crystal; symmetry; system; method; remark; energy of formation [eV/atom]; measured
ordered W0.25Mo0.75N; P-6m2, hexagonal; -; PBE; -; -0.36; -
ordered NaCl0.75Br0.25; P4/mmm, tetragonal; -; PW91; doubtful: it includes the strain energy of another functional's geometry; -1.90; -
Sn4GeSi7; Cm; -; PET-OMat-S (machine-learned potential); -; 0.18; -
MoReS3Se; P3m1, trigonal; -; PBE+D3(BJ); -; -0.60; -
O3SiZn; Cm, monoclinic; -; r²SCAN; doubtful: it includes the strain energy of another functional's geometry; -2.21; O3SiZn (phase not stated): formation enthalpy -1260 kJ/mol (298 K)
S10SbTa3; P4mm, tetragonal; -; PET-OMat-S (machine-learned potential); -; -0.29; -
BaClH; P63/mmc, hexagonal; -; PET-OMAD-S (machine-learned potential); -; -1.59; -
Bi3SbZn4; P-6m2, hexagonal; -; MACE-MPA-0 (machine-learned potential); -; 0.09; -
MgZnS2; P-4m2; -; PBEsol; -; -1.11; -
Sn2Te6Ti; P-3m1, trigonal; -; MACE-MPA-0 (machine-learned potential); doubtful: it includes the strain energy of another functional's geometry; -0.27; -
MoSnTe4; P2/m, monoclinic; -; optB88-vdW; -; -0.05; -
Br3Cs2Na; P-3m1, trigonal; -; PET-MAD-S 1.6 (machine-learned potential); -; -2.01; -
SnZn5S6; P3m1; -; vdW-DF-cx; doubtful: it includes the strain energy of another functional's geometry; -0.75; -
NaLiC2; Imm2; -; SevenNet-l3i5 (machine-learned potential); -; 0.11; -
Ag3BiS3; R3c, rhombohedral; -; r²SCAN; -; -0.22; -
LiMgAuSn; F-43m; -; optB88-vdW; -; -0.40; -
AsPdPtSb; P3m1, trigonal; -; PBEsol; doubtful: it includes the strain energy of another functional's geometry; -0.33; -
AlBN4Y2; Pm, monoclinic; -; PBE; doubtful: it includes the strain energy of another functional's geometry; -1.07; -
Au2InSb3; P3m1, trigonal; -; rev-vdW-DF2; doubtful: it includes the strain energy of another functional's geometry; 0.14; -
O6RuSr2Zr; P4/mmm, tetragonal; -; PBEsol; -; -2.63; -
As2Ga2InSb; P3m1, trigonal; -; PBE+D3; -; -0.24; -
LiSe6Ti3; P-3m1, trigonal; -; PBE+D3(BJ); -; -1.19; -
ordered Cd0.75Hg0.25Se; Pm, monoclinic; -; PBE+D3(BJ); -; -0.44; -
GaAlP2; Cm; Cm order with 56% unlike pairs; PBEsol; -; -0.48; -
Si2CGe; P3m1; -; LAK; -; 0.41; -
Al4Se3S; P3m1; -; r2SCAN+D3(BJ); -; -0.86; -
AlW; P4/mmm, tetragonal; -; PET-OMat-S (machine-learned potential); -; 0.09; -
CoNiCu; P3m1; -; PBEsol; -; 0.06; -
As2S3; -; 2D sheet; r²SCAN; doubtful: it includes the strain energy of another functional's geometry; -0.08; -
Al6CoRh5; Cmmm, orthorhombic; -; PET-OMat-S (machine-learned potential); -; -0.99; -
Cu2NiS4Sn; Fmm2, orthorhombic; -; PET-OMat-S (machine-learned potential); -; -0.32; -
AgCu2F4; Cmmm, orthorhombic; -; SevenNet-0 (machine-learned potential); -; -1.16; -